DFT results

Compound & Symmetry & Functional & Electron effective mass [electron masses] \\
\hline
monoclinic ZnAl₂Se₃S & Cm, #8 & PBEsol+D3 & 0.24 \\
Ga2Al2As2PSb & P2 & r2SCAN+SOC & 0.14 \\
trigonal Mg₄SSeTe₂ & P3m1, #156 & OFR2 & 0.24 \\
trigonal KInW₂O₈ (potassium indium tungsten oxide) & P3̄m1, #164 & DFT-r2SCAN & 2.64 \\